Calculations on FeVMoO7 in P-1 with r2SCAN+U yield a shear modulus of 25.1 GPa, a tensile modulus of 68.0 GPa, a Poisson ratio of 0.35, a crystallographic density Dx of 3.63 g/cm^3, a bulk modulus of 68.5 GPa and a universal elastic anisotropy (AU) of 2.2.